| Crystal | Space group | System | Functional | Remark | Result |
|---|---|---|---|---|---|
| h-BN | P63/mmc | (V_N + Al_B) complex, at the measured lattice, charge +1 | r2SCAN | the vacancy's electrons may be shared out unevenly | Bader charge of N (mean over 2 atoms 3.0 Å from the defect's centre) -2.22 e; Bader charge of B (mean over 2 atoms 3.3 Å from the defect's centre) 2.22 e; Bader charge of B (one atom 3.4 Å from the defect's centre) 2.21 e |
| gas-phase dissociation SeH(OSiMe3)⁺ → SeH + OSiMe3⁺ (rearranged) | - | - | ωB97M-V//ωB97X-D3(BJ) | not checked against measurements | dissociation energy at 0 K 0.34 eV |
| amorphous In-Ga-Zn oxide (In:Ga:Zn = 1:3:6) | - | Zn atom (bonded to 4 O; 3.90 Å from the defect) at interstitial H (charge +1; as a hydroxyl; nearest metals Ga at 2.4 Å, Zn at 2.6 Å, Zn at 2.6 Å, Ga at 2.8 Å and Zn at 3.1 Å) | r2SCAN | not checked against measurements; a learned potential made the glass; without the cell's charged background, about 0.2 eV higher per unit of positive charge; with the core hole its sign may differ | initial-state Zn 1s binding-energy shift (relative to its element's mean in the defect-free film) 0.21 eV; initial-state Zn 1s binding-energy shift (relative to the same atom without the defect) 0.04 eV |
| amorphous gallium zinc oxide with an atomic Ga:Zn ratio of 1:1 | - | Ga atom (bonded to 4 O; 2.66 Å from the defect) at interstitial H (charge +1; as a hydroxyl; nearest metals Ga at 2.3 Å, Zn at 2.4 Å, Zn at 2.5 Å, Ga at 2.7 Å and Ga at 2.8 Å) | LAK on r2SCAN geometries | such values missed their lab check; a learned potential made the glass | quadrupole coupling C_Q of ⁷¹Ga -13.2 MHz |
| gas-phase reaction Hf(N(CH3)2)3Cp + HOSiH2OSiH2OH → Hf(OSiH2OSiH2OH)(N(CH3)2)2Cp + HN(CH3)2 | - | path: direct proton transfer from the second OH; second reactant: a molecular model of a pair of neighbouring silanols; surface modeled: silica | ωB97M-V//ωB97X-D3(BJ) | - | Eckart tunneling factor at the highest transition state (100 °C) 1; Eckart tunneling factor at the highest transition state (200 °C) 1; Eckart tunneling factor at the highest transition state (300 °C) 1; Eckart tunneling factor at the highest transition state (400 °C) 1 |
| ordered Hf0.5Zr0.5O2 | Pc | (H_i + V_O) complex, on the O site with 2 Hf + 1 Zr neighbours at a mean 2.11 Å, net spin 0 μB at charge +3 and 1 μB at charge +2 | HISS | one charge is never the lowest (negative U); the pair isn't bound at some charges; the host also self-traps holes; such values missed their lab check | emission width at 0 K (hole capture at charge +2) 0.52 eV |
| 4H-SiC | P63mc | Ag on Si's site, 4H polytype, charge -1, spin 1, on the hexagonal site of Si, about C3v symmetry, nucleus: C with 3 Si at 1.80 to 1.81 Å and 1 Ag at 2.13 Å, 3.53 Å from the atom with the most spin | HSE06 | - | principal ¹³C hyperfine value (smallest in size) -3.02 MHz; principal ¹³C hyperfine value (middle in size) -3.02 MHz; principal ¹³C hyperfine value (largest in size) -5.26 MHz; core-polarization part of the isotropic ¹³C hyperfine coupling -0.91 MHz |
| interstitial Ir in amorphous ZrSiO4 | - | charge +2, Fermi level at mid-gap, mean over cells' lowest sites | r2SCAN | not checked against measurements; a learned potential made the glass | solution energy (against bulk Ir) 3.24 eV; solution energy (against a free Ir atom) -3.87 eV |
| hydroxylated α-Al2O3(0001), with 5.1 terminal OH and 5.1 bridging OH per nm² | - | Cl atom (bonded to Al of the surface) of reacted BCl3 (split into BCl2 (on O) and Cl (on Al)), coverage 0.73 per nm² | PBEsol ΔSCF on r2SCAN+rVV10 geometries | not checked against measurements; other products may be lower | core-level Cl 2p3/2 binding-energy shift (relative to Cl bonded to B in gaseous BCl3) -2.41 eV |
| N substituting for Si near the interface between SiO2 and Si(001) | - | 1.5 Å into the Si from interface 2, at a site bonded to 2 O + 2 Si | HSE06 | one site in one model; its rebonding leaves an atom further out short of a bond | net spin moment (charge state -1) 0.00 μB; length of the N atom's shortest bond, to Si (charge state -1) 1.760 Å; intrinsic atomic orbital (IAO) charge of the N atom (charge state -1) -1.05 e |
| monoclinic HfO2(-111) after fluorination to a coverage of 18.3 F/nm² | - | one impact of a neutral 25 eV Ar atom, incident along the normal, on a line that passes 1.88 Å from F 1.8 Å above the top and 1.18 Å from F 1.2 Å above the top, slab at 0 K, at the moment of the greatest force on the projectile | RPBE on r2SCAN geometries | not checked against measurements; one trajectory, not a mean | potential energy (relative to the slab at rest and the projectile far away) 8.27 eV |
| SiHI2OCH3 + CH3OH → SiI2(OCH3)2 + H2 (gas-phase protonolysis) | - | - | PBE0-D3(BJ)//ωB97X-D3(BJ) | the same calculation in ωB97M-V missed its lab check on activation energies | activation enthalpy at 298 K (from separated reactants, singlet path) 98.6 kJ/mol |
| pristine (010) surface of β-Ga2O3 | - | ordered monolayer of the phosphonic acid C6H7O3P (R-PO(OH)2 → RPO3H* + H*, R = phenyl, H* on a surface anion), 4.37 molecules per nm², 3 per cell | rev-vdW-DF2 | this kind of calculation missed its lab check; such tilts were far too large; protons moved, so the layer isn't quite the equation's product | mean tilt of the tails from the surface normal 18.7 degrees |
| outward diffusion of O at the Si-terminated Mo3Si(110) surface | - | the most weakly bound atom of an adsorbed layer of 10.3 O atoms/nm² (7 per cell), with the others left on the surface, from its most stable site 2.15 to 4.3 Å deep to that up to 2.15 Å deep | rev-vdW-DF2 | not checked against measurements; not the effective barrier, as the route passes a lower minimum that would trap the atom | energy of the saddle point relative to the starting site (without zero-point energy) 0.32 eV |
| bare (0001)-oriented ruthenium surface | - | N atom (bonded to 2 C and Ta, and to Ru of the surface; one of 2 alike) of intact adsorbed Ta(NtBu)(NEt2)3, coverage 0.63 per nm² | r2SCAN ΔSCF on r2SCAN+rVV10 geometries | its lab check passed, but had no case like this | core-level N 1s binding energy (from the Fermi level, calibrated to one measured line) 398.03 eV |
| clean Cu(110) + 2.8 N/nm² | - | recoil ejection of N from the surface, kick along the outward normal to the N atom, which has 4 N-Cu bonds to the surface and lies 0.02 Å below the highest atom, 0.72 nm² cell at 0 K | r2SCAN | - | mean length of its N-Cu bonds to the surface (before the kick) 1.86 Å; Bader charge of the kicked N (before the kick) -1.07 e; mean Bader charge of the Cu bonded to it (before the kick) 0.36 e |
| p(2×2)-reconstructed clean Si(100) with buckled dimers | - | one impact of a neutral 25 eV Xe atom, incident along the normal, on a line that passes 1.79 Å from Si at the top and 0.84 Å from Si 1.4 Å below the top, slab at 0 K, depths below the host's highest atom, negative above it | r2SCAN molecular dynamics | one trajectory, not a mean | gain in potential energy (at 64.5 fs) 6.41 eV; gain in potential energy (at 70.3 fs) 6.89 eV; gain in potential energy (at 223.3 fs) 18.29 eV; gain in potential energy (at 433.3 fs) 13.56 eV; gain in potential energy (at 601.3 fs) 10.67 eV; gain in potential energy (at 787.3 fs) 7.85 eV |
| amorphous indium zinc oxide with an atomic In:Zn ratio of 1:1 | - | In atom (bonded to 5 O at 2.02 to 2.23 Å), defect-free, quenched sample 6 | r2SCAN with semicore states | such values missed their lab check, which had only other elements; a learned potential made the glass | quadrupole coupling C_Q of ¹¹⁵In -343 MHz |
| gas-phase ion-pair formation e⁻ + Y(NH2)(OiPr)2 → Y(OiPr)2⁺ + NH2⁻ + e⁻ | - | - | r2SCAN-D4//ωB97X-D3(BJ) | not checked against measurements | thermochemical threshold energy at 0 K 8.57 eV |
| carbon on the oxygen site with added hydrogen near the interface of a-Al2O3 on a-InGa3Zn2O8 | - | 5.9 Å into the amorphous InGa3Zn2O8 from interface 1 | r2SCAN | one site in one model; one charge is only metastable; the glass itself may hold the carrier; the passivant doesn't stay bonded at the defect; includes a wider rearrangement of the stack; an unsure charge correction; its depth differs with its charge; the same calculation in HSE06 missed its lab check | transition level above valence band of amorphous InGa3Zn2O8 (+7/+5) 2.11 eV |
| Ni3Sn4 | C2/m | Ni3Sn4-type structure, axes b < c < a, β = 105°, in tension along [100], other stresses relaxed | r2SCAN | - | transverse strain (perpendicular to the load and to [010], at 1% tensile strain) -0.2 %; transverse strain (perpendicular to the load and to [010], at 2.5% tensile strain) -0.4 %; transverse strain (perpendicular to the load and to [010], at 5% tensile strain) -0.6 %; transverse strain (perpendicular to the load and to [010], at 7.5% tensile strain) -0.8 %; transverse strain (perpendicular to the load and to [010], at 10% tensile strain) -0.7 %; transverse strain (perpendicular to the load and to [010], at 12.5% tensile strain) -0.4 % |
| (101) surface of α-cristobalite SiO2 with 4.9 Q³ silanols per nm² | - | reaction O-WCl5* + H2O → O-WCl4(OH)* + HCl (co-reactant's ligand exchange; following O-H* + WCl6 → O-WCl5* + HCl; the grafted W is bonded to one O of the surface), 1.63 nm² cell | r2SCAN+rVV10 | not checked against measurements | adsorption energy before reaction (negative if bound) -0.78 eV; reaction energy (from the separated reactants to the separated products) -0.19 eV; reaction energy (from the separated reactants to the separated products, at the best site found) -0.26 eV; reaction energy (from the separated reactants to the adsorbed products, before desorption) -0.53 eV; desorption energy of the gaseous product 0.34 eV |
| SiMe2Cl2 adsorbed on bare monoclinic ZrO2(-111) | - | coverage 0.75 per nm², intact | RPBE-D3//r2SCAN+rVV10 | not checked against measurements; at best metastable, as a reacted form is lower in r2SCAN+rVV10 | adsorption energy (negative if bound) -0.63 eV |
| bare AlN(10-10) | - | etch step SOCl2(g) → Cl (on 1 Al) + SOCl (on 1 Al and 1 N), with the surface's Al-N formed, and Al-N parted (SOCl2 breaking its S-Cl bond), 0.93 nm² cell | HSE06-D3(BJ)//r2SCAN+rVV10 | crowded by its periodic images | calculated gap of the thin slab with its surface states (before the step) 3.89 eV; highest occupied level of the slab (before the step, relative to vacuum) -6.34 eV; lowest unoccupied level of the slab (before the step, relative to vacuum) -2.45 eV |
| short-circuited WSi2(110)/wurtzite Al0.86Sc0.14N(0001)/WSi2(110) capacitor | - | 8 cation planes thick, ordered alloy with zigzag chains of the rarer cation, tetragonal WSi2 strained to fit the film, abrupt single-domain model | PBEsol on r2SCAN+rVV10 geometries | the same calculation in r2SCAN+rVV10 missed its lab check; the electrode is strained by up to 7.7%; an electrode reconstructed; includes any change in the interface's bonding | change in the electron barrier on polarization switching (pointing away from the electrode minus toward it) -0.39 eV |
| Ta segregant at the Al-terminated Ir(111)/α-Al2O3(0001) coincidence interface | - | one solute atom per 0.77 nm², matched at 3:1 surface cells, rotated by 30°, Al2O3 strained by -1.1% and -1.1% | PBEsol | not checked against measurements; an idealized interface, with no sites tried inside the Al2O3; the cell's two interfaces act on each other across the thin layer | segregation energy from a substitutional site in bulk Ir (negative if bound) (most stable site) -0.49 eV |
| surface-fluorinated bixbyite In2O3(111) (F coverage: 3.4 atoms/nm²) | - | ligand transfer F* + Al(CH3)3 → CH3* + AlF(CH3)2, which hands CH3 to a top In atom (originally bonded to 3 O and 3 F; already with 2 CH3 in place of as many F; already 2.7 Å from its original site), 1.78 nm² cell | transition-state theory on ωB97M-V//r2SCAN+rVV10 | r2SCAN+rVV10 missed its lab check on barriers; a higher saddle may lie on the way; the products lie above the transition state; the reagent may bind far more strongly at the surface's O | log10 of the rate constant of crossing the barrier in s⁻¹ (from the adsorbed state, 150 °C) 2.5; log10 of the rate constant of crossing the barrier in s⁻¹ (from the adsorbed state, 250 °C) 4.5; log10 of the rate constant of crossing the barrier in s⁻¹ (from the adsorbed state, 350 °C) 5.8 |
| P substituting for Al at the coincidence interface of RuAl(110) with O-terminated α-quartz SiO2(0001) | - | one solute atom per 1.26 nm², matched at 10:6 surface cells, rotated by 0°, SiO2 strained by 1.1% and -1% | PBEsol | the same calculation in r2SCAN missed its lab check; an idealized interface, with no sites tried inside the SiO2; the partner has distorted; the interface was relaxed in a higher electronic state; the conductor would break within itself first; the fracture surfaces are metastable; the bare oxygen-rich face may have a lower form | Rice-Wang change in the work of separation per solute atom (negative if embrittling) (solute on the RuAl fracture surface) -0.03 eV |
| CdTe | F-43m | in tension along [210], other stresses relaxed | r2SCAN | - | transverse strain (perpendicular to the load and to [001], at 15% tensile strain) -0.4 %; transverse strain (perpendicular to the load and to [001], at 17.5% tensile strain) 0.1 %; transverse strain (perpendicular to the load and to [001], at 20% tensile strain) 0.8 %; transverse strain (perpendicular to the load and to [001], at 22.5% tensile strain) 1.4 %; transverse strain (perpendicular to the load and to [001], at 25% tensile strain) 1.7 %; transverse strain (perpendicular to the load and to [001], at 27.5% tensile strain) 1.6 % |
| a-InGaZnO (In:Ga:Zn = 2:3:1) | - | O atom (neighbours Ga at 1.79 Å (which has 4 O), In at 2.09 Å (6 O); 3.47 Å from the defect) at an O vacancy (charge +2; the missing O was bonded to 1 In, 1 Ga and 1 Zn; nearest metals In at 2.8 Å, Zn at 2.9 Å, Ga at 3.1 Å, In at 3.3 Å and Ga at 3.5 Å), 1 eV broadening, energy scale calibrated to ZnO's measured peak | r2SCAN with a full core hole | such values missed their lab check; a learned potential made the glass; includes a lasting rearrangement of the glass | onset of the O K-edge absorption (where the cross-section reaches 0.25 Mb) 531.04 eV; centroid of the O K-edge absorption (over 528 to 548 eV) 538.28 eV; peak energy of the O K-edge absorption (1st of 3 peaks) 534.6 eV; peak energy of the O K-edge absorption (2nd of 3 peaks) 540.0 eV; peak energy of the O K-edge absorption (3rd of 3 peaks) 546.8 eV |
| [Au(C2H3N3)2]⁺(aq) | - | linear, singlet, ligand bound by 2 ring N, protonated at ring N ×2; ligand, in any protonation state: 1,2,4-triazole | ωB97M-V/SMD//B3LYP-D4 with 12 explicit outer waters | - | total intrinsic atomic orbital charge on the outer waters 0.07 e |
| zircon-type ZrSiO4 | - | P_O center | HSE06 | - | distance from the P atom to its nearest neighbour, O (charge +7) 1.50 Å; displacement of the P atom from the lattice site (charge +7) 1.66 Å; distance from the P atom to its nearest neighbour, O (charge +5) 1.54 Å; displacement of the P atom from the lattice site (charge +5) 1.54 Å; distance from the P atom to its nearest neighbour, O (charge +3) 1.65 Å; displacement of the P atom from the lattice site (charge +3) 1.27 Å |